Within ωB97M-V//ωB97X-D3(BJ), the dissociation of C₂H₃⁺ into CH₂⁺ and CH in the gas phase (parent molecule: vinyl radical) (remark: not checked against measurements) is found to have a 0 K dissociation energy of 8.87 eV.
the gas-phase reaction InEt2(hmds) → InEt(hmds) + Et (hmds: bis(trimethylsilyl)amido) was studied in a collision-limit estimate on r²SCAN-D4//PBE0-D3(BJ) (remark: not checked against measurements), where its maximum possible log10 k∞ at 200 °C, k∞ in s⁻¹ equals -2.7, its maximum possible log10 k∞ at 300 °C, k∞ in s⁻¹ equals 1.3 and its maximum possible log10 k∞ at 400 °C, k∞ in s⁻¹ equals 4.2.
An O atom (bonded to 3 Ga; 3.34 Å from the defect) at an O vacancy (charge +2; the missing O was bonded to 1 In, 1 Ga and 1 Zn; nearest metals Zn at 2.4 Å, In at 2.9 Å, Ga at 3.2 Å, Ga at 3.3 Å and Ga at 3.4 Å) in amorphous In-Ga-Zn-O (In:Ga:Zn = 1:3:2) was studied in LAK on r²SCAN geometries (remark: such values missed their lab check; a learned potential made the glass), where its ¹⁷O NMR quadrupolar coupling parameter C_Q equals 5.11 MHz.
RhI₂ adsorbed on RhSi(011) (MnP type, b < a < c setting) with Si termination was studied in rev-vdW-DF2, where its shortest Rh–Si bond length between adsorbate and surface equals 2.22 Å, its shortest Rh_ads–Rh_surf distance equals 2.70 Å, its shortest I–Rh bond length between adsorbate and surface equals 2.84 Å and its r_max(Rh–I), adsorbate-internal bonds equals 2.64 Å.
An F atom (bonded to Mo, and to Ni of the surface) of intact adsorbed MoF6 on pristine NiSi(010) in the Pnma setting with b as the smallest lattice parameter (θ = 0.89 nm⁻²) was studied in r²SCAN+rVV10 (remark: the thin slab distorts; the surface is metastable, as it has a lower form; partly dissociated, with a bond stretched by over 18%; at best metastable, as a reacted form is lower), where its bond distance R(F–Mo) equals 1.95 Å, its distance from adsorbate F to the bonded surface Ni atom equals 2.13 Å and its vertical position with respect to the top non-H surface atom prior to adsorption equals 1.9 Å.
AuCu3-type MgPd₃ was studied in LAK (remark: not checked against measurements), where its combined area of the spin-up and spin-down Fermi surfaces equals 35.4 Å⁻², its Fermi velocity averaged over the Fermi surface equals 6.60 ×10⁵ m/s and its N(E_F) equals 0.830 states/(eV atom).
Within r²SCAN+rVV10, a 2Al+1Ga-backed N dangling-bond trap near Si₃N₄ on polar-face Al₀.₂₅Ga₀.₇₅N (0.8 Å into the Al0.25Ga0.75N from interface 2, the N face, (000-1), of Al0.25Ga0.75N against Si3N4, total charge 0, reaction: N-H + H′2 → N-H′ + HH′) (remark: one path at one site in one model; an end point may not be fully relaxed; the path dips below its end; not checked against measurements) is found to have a product-state energy referenced to the isolated neutral passivated defect and gaseous H₂ of 0.24 eV.
Within PBEsol on r²SCAN+rVV10 geometries, a free-standing Hf₀.₅Zr₀.₅O₂ slab (parent phase: tetragonal P42/nmc, orientation: (112), cation layers: 8) (planes indexed in a 3.6 × 3.6 × 5.2 Å lattice, alternating hafnium and zirconium planes, oxygen adatoms bound as peroxide at 3 per 37 Å² on each face) (remark: not checked against measurements) is found to have an E_rel of the parent crystal (reference: bulk monoclinic P21/c) of 106.6 meV per cation.
an O vacancy near where Al₂O₃ meets the (0001) face of 4H-SiC (3.4 Å into the amorphous Al2O3 from interface 1, the Si face, (0001), of 4H-SiC against Al2O3, at a site bonded to 3 Al, Fermi level at the VBM of 4H-SiC, against O2 molecules) was studied in r2SCAN (remark: one site in one model; not checked against measurements), where its formation energy, charge state 0 equals 7.03 eV.
Within r²SCAN+rVV10, La,Ti-codoped m-Hf₀.₅Zr₀.₅O₂ (P21/c), 6.25% La and 3.12% Ti per cation site, compensating V_O on 1.56% of O sites (zero stress, one Zr₁₅Hf₁₄La₂TiO₆₃ special quasirandom structure (SQS)) (remark: not checked against measurements) is found to have a min(a_pc, b_pc, c_pc) of 5.158 Å, an intermediate pseudocubic lattice constant of 5.230 Å and a largest pseudocubic lattice parameter of 5.283 Å.
Within r2SCAN, Ag migration by the vacancy mechanism in Rh (Fm-3m) (on Rh's site, paired with a vacancy of Rh) is found to have a net atomic charge of Ag from Bader analysis, lowest-energy state of 0.06 e, a local magnetic moment on Ag in the most stable configuration of 0.0 μ_B, a ground-state relaxation volume of -1.6 Å³ and a shortest Ag-Rh distance in the lowest-energy state of 2.68 Å.
An O atom (bonded to 2 In and 1 Ga; 3.11 Å from the defect) at an O vacancy holding one H (charge +1; as H on metal; the missing O was bonded to 4 In; nearest metals In at 2.1 Å, In at 2.2 Å, In at 2.3 Å, Ga at 3.3 Å and In at 3.6 Å) in amorphous oxide of In and Ga in the atomic ratio 1:2 was studied in r2SCAN (remark: such values missed their lab check; a learned potential made the glass), where its ¹⁷O NMR quadrupolar coupling parameter C_Q equals 5.96 MHz and its EFG asymmetry parameter η equals 0.89.